DFT results

formula  symmetry  case  theory  remark  result
In2PAs  Pmc21  -  r2SCAN  -  mean atomic volume 27.1 Å³ per atom
NdBr3  Cmcm  sheet, 2 layers  HSE03  -  IP 7.43 eV
Rb4OBr2  I4/mmm  -  PBEsol  -  enthalpy of formation -1.50 eV per atom
HfZr2SiC4  P3m1  -  HSE06  -  enthalpy of formation -0.18 eV per atom
Mg6PtAg2  P-3m1  (10-10) surface, 16.2 Å film  r2SCAN  doubtful: the cells may differ in a second way, such as a distortion that only some of them made, so their differences needn't come from the stated change  surface energy γ 0.98 J m-2
WMoRh2  Pmm2  neutral rhodium vacancy (V_Rh) (site 2 of 2), 32-atom cell, μi = μi(pure element)  r2SCAN  -  energy of formation 3.40 eV
Ta8Mo  I4/mmm  (101) face, 12.3 Å thin film  vdW-DF-C09  -  vacuum work function 3.43 eV
Zr3Te  P4/mmm  (110) face, 5.2 Å thin film  HSE06  -  vacuum work function 3.74 eV